Compound	Symmetry	Case	Method	Remark	Result
amorphous In-Ga mixed oxide with a molar In-to-Ga ratio of 1:5	-	O atom (of a hydroxyl; neighbours Ga at 1.96 Å (which has 5 O), In at 2.15 Å (6 O); H at 0.995 Å; 1.0 Å from the defect) at interstitial H (charge +1; as a hydroxyl; nearest metals Ga at 2.4 Å, Ga at 2.5 Å, In at 2.5 Å, Ga at 2.8 Å and Ga at 2.9 Å), broadening = 1 eV, energy calibrated to expt. ZnO peak	r2SCAN with half a core hole	such values missed their lab check; a learned potential made the glass	O K-edge onset energy (σ = 0.25 Mb) 533.90 eV; E$_{centroid}$ (O K-edge XAS, 528–548 eV) 540.48 eV; X-ray absorption peak energy E$_p$ (O K edge, 1st of 2 peaks) 535.7 eV; energy position of oxygen K-edge XANES peak 2 of 2 540.7 eV
indium(III) phosphide	-	interstitial palladium ($\mathrm{Pd_{i}}$) diffusion, path: the lowest for long-range travel, charge 0	DFT (PBEsol)	the same calculation in r2SCAN missed its lab check	migration volume (positive if pressure raises the barrier) 1.8 Å^3; dE_m/dε for in-plane biaxial strain, (001) plane (ε > 0 in tension, min. over orientations) -8 meV/%; strain derivative of the migration barrier for biaxial strain in the (001) plane (tensile positive), maximum over orientations -3 meV/%; (∂E$_m$/∂ε)_min over orientations, uniaxial stress along [110], tension positive -21 meV/%; maximum strain derivative of the migration barrier over orientations, uniaxial stress along [110] (tensile strain positive) 18 meV/%
the aqueous cleavage of the Si-Si bond of SiH(OH)-SiH2 in the ring SiH(OH)(SiH2)5 (a cluster model of amorphous silicon) by HF2⁻	-	3 further explicit waters, etchant at 1 mol/L, associative path	LC-ωPBE-D3(BJ)/SMD//B3LYP-D4	this method missed its lab check	Gibbs free energy of association of the separated reactants into the reactant complex at 25 °C 23.1 kJ mol⁻¹; relative Gibbs free energy of TS1 (Si-F bond forming and 2 H transfers, 25 °C, separated reactants set to zero) 46.8 kJ mol⁻¹; relative free energy ΔG of the adduct IM1 at 25 °C (separated reactants taken as zero) 39.9 kJ mol⁻¹; ΔG$_{TS2}$ (Si-Si breaking, T = 25 °C, relative to the free reactants) 77.1 kJ mol⁻¹; relative free energy of the bond-cleaved second intermediate bearing a new group on its center (25 °C, sum of isolated reactants set to zero) 73.5 kJ mol⁻¹; G(TS3, 3 H transfers) − ΣG(isolated reactants) at 25 °C 70.4 kJ mol⁻¹
m-zirconium oxide	-	$\mathrm{Mg_{Zr}}$ center, total spin moment of 2 μB in the +2 charge state and 1 μB in the +1 charge state	HISS	the same atoms are lower as another defect; the carrier changes its orbital on the way; the host also self-traps holes; such barriers missed their lab check, and real ones can be far lower	Marcus activation energy for hole capture by the defect in charge state +1 0.05 eV
amorphous In-Ga oxide (In:Ga = 3:1)	-	O atom (bonded to 3 In and 1 Ga; 2.54 Å from the defect) at interstitial H (charge -1; as H on metal; nearest metals In at 1.8 Å, In at 2.3 Å, Ga at 2.4 Å, Ga at 2.6 Å and Ga at 2.9 Å)	r2SCAN meta-GGA	not checked against measurements; a learned potential made the glass; it may ionize in a larger cell; usually not the lowest form at this charge; without the cell's charged background, about 0.2 eV higher per unit of positive charge; with the core hole its sign may differ	O 1s binding energy shift in the initial-state approximation, relative to the O mean in the pristine film -0.23 eV; initial-state contribution to the O 1s binding energy shift, referenced to the same atom with no defect present -0.21 eV
In-Ga-Zn oxide (amorphous, 2:1:1 metal atomic ratio)	-	In atom (neighbours O at 2.16, 2.18, 2.22, 2.24 and 2.37 Å; H at 1.77 Å; nearest metal Ga at 2.89 Å; 1.77 Å from the defect) at interstitial H (charge -1; as H on metal; nearest metals In at 1.8 Å, In at 2.7 Å, Zn at 2.8 Å, Zn at 2.9 Å and Zn at 3.5 Å)	LAK ΔSCF on r2SCAN geometries	not checked against measurements; a learned potential made the glass; usually not the lowest form at this charge; without the cell's charged background, about 0.2 eV higher per unit of positive charge	XPS chemical shift ΔE$_b$ of the In 3d level relative to its mean in the defect-free film -0.10 eV
copper	Fm-3m	solute element Ge at the (100)-oriented free surface, unreconstructed vicinal (9 -1 1) surface, steps along [011], terrace width 11.4 Å, one Ge per 7.6 Å of step length, Ge adatom attached to the step	DFT (PBEsol)	converged only to about 0.04 eV	work-function shift Δφ with respect to the clean surface 0.03 eV
surface reaction NH$_3$(ads) + F(ads) → NH$_2$(ads) + HF(ads) on Si-terminated HfSi(210) (lattice parameters b < c < a)	-	-	rev-vdW-DF2	this method missed its lab check	E$_{act}$ vs. separately adsorbed reactants 1.84 eV
Si2CN4	Aea2	Ag on Si's site	r2SCAN with HSE06 band edges	-	maximum stable charge state, q$_{max}$ 2 e; lowest value of q among the stable charge states -3 e
tetragonal lead titanium oxide	-	$\mathrm{Br_{O}}$ center, Wyckoff 1b, 1 × Ti at ⟨d⟩ = 1.76 Å, all Δμ = 0 relative to the elements	rev-vdW-DF2 with HSE06 band edges	not checked against measurements	defect formation energy at mid-gap 3.21 eV; favored charge state for the Fermi level at the gap center 1 e
clean Si(001)-2×1, strained by −1.5% in its plane	-	neutral S atom on Si's site, 2.29 nm² cell	r2SCAN+rVV10	its electronic state is in doubt	mean S–host bond length at a layer-3 site under a dimer row 2.37 Å; average S bond length to host neighbours, layer 4 (between dimer rows) 2.44 Å; mean bond length ⟨d(S–host)⟩ for S at a site in the 6th atomic layer 2.44 Å
isolated W adatom at a close-packed step edge of Nb(110)	-	-	transition-state theory on PBEsol	the same calculation in r2SCAN+rVV10 missed its lab check on barriers; the adatom is metastable, as it's lower once it enters or rearranges the surface	hopping rate per path for step descent at 25 °C 5.6e-22 s⁻¹; hopping rate per path for step descent at 100 °C 3e-15 s⁻¹; hopping rate per path for step descent at 250 °C 1.4e-07 s⁻¹; hopping rate per path for step descent at 400 °C 0.0025 s⁻¹
α-quartz silicon dioxide	-	$\mathrm{Hf_{Si}}$-$\mathrm{H_{i}}$ associate, most stable geometry for each charge state	DD-r2SCAN	not checked against measurements	relaxation volume of the defect with charge +1, electron chemical potential at the VBM 18.2 Å^3; relaxation volume at charge +1, Fermi level at the bottom of the conduction band 38.9 Å^3; sensitivity of the defect formation energy to biaxial tensile strain in the (001) plane, charge state +1, electron chemical potential at the VBM -72 meV/%; dE_f/dε for uniaxial stress ∥ [100] (ε > 0 in tension, q = +1, E$_F$ = E$_{VBM}$, min. over orientations) -79 meV/%; formation energy change per unit tensile strain under [100] uniaxial stress, highest value over orientations, q = +1, E$_F$ at the valence band maximum 27 meV/%
theta-aluminium oxide	C2/m	$\mathrm{Mg_{Al}}$-$\mathrm{H_{i}}$ associate, charge -1, spin 1/2, on the Al site with 6 O at a mean 1.93 Å, about C1 symmetry, nucleus: Al with 4 O at 1.77 to 1.79 Å and 1 H at 1.99 Å, 1.99 Å from the atom with the most spin	HSE06 hybrid DFT	this charge is never the stable one	local spin population from Voronoi analysis 0.036 electrons; PAW-sphere s spin population of the atom 0.003 electrons; PAW-sphere p spin population of the atom 0.014 electrons; d-orbital spin population in the atom's PAW sphere 0.014 electrons
NH-decorated O vacancy near the interface of monoclinic HfO$_2$(001) on an amorphous SiO$_2$ layer	-	interface 1, 0.7 Å deep in the monoclinic HfO$_2$	HSE06 hybrid DFT	one site in one model; not checked against measurements	passivation reaction energy (negative if exothermic) exchanging atoms with N2 molecules and H2 molecules (Fermi level at mid-gap of monoclinic HfO2) 0.15 eV; passivation reaction energy (negative if exothermic) from NH3, releasing H2 (Fermi level at mid-gap of monoclinic HfO2) 1.27 eV
ordered Hf$_{0.5}$Zr$_{0.5}$O$_2$	Pc	$\mathrm{Ga_{Hf}}$-$\mathrm{Y_{Zr}}$ associate, polar orthorhombic phase, Hf and Zr in alternate (001) planes, charge -1, spin 1/2, about C1 symmetry, nucleus: Ga with 6 O at 1.98 to 2.06 Å, part of the defect, 2.0 Å from the atom with the most spin	HSE06 hybrid DFT	this charge is never the stable one; the isotropic part lacks core polarization	A$_{iso}$(⁶⁹Ga) -81.1 MHz; b(⁶⁹Ga) (axial hf term, A∥ = a + 2b) 0.84 MHz
formation of SiCl$_2$SiCl$_3$* and Cl* from Si$_2$Cl$_6$* on the Co/Si-terminated CoSi(100) slab at an initial coverage of 13.7 Si* per nm²	-	simulation cell of 1.17 nm² in the surface plane	RPBE//rev-vdW-DF2	-	TS energy vs. gas-phase reactant 1.33 eV
initially bare amorphous InGaZnO4, then modified (O replaced by 2 F: 0.9 per nm²)	-	recoil ejection of GaF from the surface, kick along the outward normal to the group GaF as a whole with ligands that it shared with its neighbours, which has 3 Ga-O, 1 Ga-F and 1 F-In bonds to the surface and whose Ga lies 1.48 Å below the highest atom, 1.16 nm² cell at 0 K	r2SCAN meta-GGA	a learned potential made the glass	mean d_Ga-O to the surface prior to the kick 1.88 Å; Ga–F distance (bond to the surface, before recoil) 2.18 Å; F–In distance (bond to the surface, before recoil) 2.12 Å; intragroup Ga-F bond length before the kick 1.94 Å; Σq_Bader of the group before the kick 1.18 e; Bader charge on the kicked Ga atom before the kick 1.93 e
Si$_{0.5}$Ge$_{0.5}$(100)-2×1 with one F saturating the dangling bond of each dimer atom	-	etch step (*Ge)(*Si)(*SiF)GeF + H(g) → (*Ge)(*Si)GeHF + *SiF• (H• breaking the Ge-Si dimer bond, from the Ge side), at a site with one Ge that starts bonded to F at 1.75, Si at 2.40, Si at 2.47 and Ge at 2.44 Å, whose 2.47 Å bond breaks, 1.22 nm² cell	RPBE//r2SCAN+rVV10	not checked against measurements; one random arrangement of the alloy	reaction energy from separated reactants to product at the most favorable site found -1.11 eV
molybdenum disilicide	I4/mmm	$\mathrm{B_{i}}$ center, most stable position, B coordination: 4 Si + 4 Mo, B precursor: B$_2$H$_6$, by-product: H$_2$	RPBE on rescaled r2SCAN geometries	not checked against measurements	solution energy without ZPE correction 2.18 eV; heat of solution with the ZPE correction calculated in r2SCAN 1.87 eV
aqueous cleavage of the Si-O bond of Si(OH)3-OH by water (helped by F⁻)	-	3 extra explicit H2O, [etchant] = 1 M, associative pathway	PBE0-D3(BJ)/SMD//B3LYP-D4	this method missed its lab check	Gibbs free energy of the product complex relative to the separated reactants at 25 °C -0.3 kJ mol⁻¹
cubic indium sesquioxide	-	$\mathrm{Zn_{In}}$-$\mathrm{F_{i}}$ associate, charge -1, spin 1/2, on the In site with 6 O at a mean 2.18 Å, about C1 symmetry, nucleus: In with 6 O at 2.11 to 2.24 Å, 3.53 Å from the atom with the most spin	r2SCAN on HSE06 geometries	-	quadrupolar coupling constant C$_Q$ of ¹¹⁵In 121 MHz; local spin population from Voronoi analysis -0.002 electrons
reaction Al(C2H5)3Cl* + ZrCpCl2* → Zr(C2H5)CpCl2* + Al(C2H5)2Cl* on Al-terminated D023-ZrAl3(110)	-	-	harmonic transition-state theory on r2SCAN+rVV10//rev-vdW-DF2	the same calculation in rev-vdW-DF2 missed its lab check on barriers; further bonds break past the saddle	log10(k$_f$/s⁻¹) at 200 °C, per site at unit coverages -3.7; log10(k$_f$/s⁻¹) at 300 °C, per site at unit coverages -1.1; log10(k$_f$/s⁻¹) at 400 °C, per site at unit coverages 0.8
zirconium orthosilicate	I4$_1$/amd	$\mathrm{Ni_{Si}}$ center	r2SCAN with HSE06 band edges	such peaks were too low in GaN; this method missed its lab check on levels	peak emission energy E$_{em}$ for hole capture at charge -2 (if radiative) 2.78 eV